Computed values

AlTiN2 [I41/amd, no. 141], Os diffusing by the vacancy mechanism, alloy with ordered site occupancy, diffusing atom at a N lattice site, forming a pair with a missing N atom; PBEsol on r2SCAN geometries (remark: the same calculation in r2SCAN missed its lab check; diffusion in real samples may be far faster); diffusion activation energy at the equilibrium vacancy concentration, N2 reference: 6.00 eV
scandium trialuminide (Al3Sc) [Pm-3m, no. 221], Y diffusing by the vacancy mechanism, Y on an Al site next to an Al vacancy, the lowest-energy complex having Y shifted to Sc's site, μ limits set by elemental references or spontaneous vacancies, other phases excluded; RPBE on r2SCAN geometries (remark: the same calculation in r2SCAN missed its lab check; diffusion in real samples may be far faster); activation energy of diffusion with equilibrium vacancies, Al-rich: 2.19 eV; activation energy of diffusion with equilibrium vacancies, Sc-rich: 1.61 eV
titanium nitride (TiN) [Fm-3m, no. 225], Be diffusing by the vacancy mechanism, at a N lattice site with a paired N vacancy, rich limits bounded by the pure elements or by spontaneously forming vacancies, no competing compounds included; PBEsol on r2SCAN geometries (remark: the same calculation in r2SCAN missed its lab check; diffusion in real samples may be far faster); activation energy of diffusion with equilibrium vacancies, Ti-rich: 2.16 eV; activation energy of diffusion with equilibrium vacancies, N-rich: 4.70 eV
rhodium silicide (RhSi) [Pnma, no. 62], Ti diffusing by the vacancy mechanism, Rh sublattice, paired with V_Rh, lattice parameters b < a < c, rich limits at the elemental references or the onset of spontaneous vacancy formation, other compounds not considered; PBEsol on r2SCAN geometries (remark: the same calculation in r2SCAN missed its lab check; an upper bound; diffusion in real samples may be far faster); activation energy of diffusion with equilibrium vacancies, Rh-rich: 5.62 eV; activation energy of diffusion with equilibrium vacancies, Si-rich: 3.85 eV